Simulation summary

C (Fd-3m), As on C's site next to Be on C's site, charge 0, spin 1/2, about C3v symmetry, nucleus: C with 3 C at 1.51 to 1.54 Å and 1 Be at 1.62 Å, 2.49 Å from the atom with the most spin, mean of 3 alike by HSE → ¹³C hyperfine A-tensor eigenvalue closest to zero 20.5 MHz, intermediate-magnitude principal value of the ¹³C hyperfine tensor 20.6 MHz, largest-magnitude principal component of the carbon-13 HFC tensor 60.2 MHz, core polarisation term of the ¹³C isotropic HFCC -14.8 MHz